| compound | symmetry | case | expt. | functional | remark | effective mass of electrons [m_0] |
|---|---|---|---|---|---|---|
| InScGe2O7 | C2 | on the lattice of YScGe2O7 | - | HSE06 | - | 0.38 |
| GdVO4 | I41/amd | +1.5% [110] uniaxial strain | - | r²SCAN | - | 1.09 |
| TiSiC2 | P63mc | +1.5% [11-20] uniaxial strain | - | r²SCAN | - | 0.69 |
| Na3Ba3Sb2Bi | P-62m | shear strain of +3.6% between the [11-20] and [0001] directions | - | GLLB-SC | - | 0.25 |
| phenacite-type Ge3N4 | - | - | - | GLLB-SC | - | 0.26 |
| NaHSe | Cc | - | - | PBEsol | - | 0.35 |
| Zr2PdS6 | P-1 | lattice parameters set to Ti2PdS6 values | - | MS-B86bl | doubtful: the gap is so narrow that the bands may be inverted | 0.47 |
| rock-salt BaO | Fm-3m | - | BaO (phase not stated): electron mass 0.86 m_e (500 to 700 K, polaron, Hall mobility) | WC | - | 0.50 |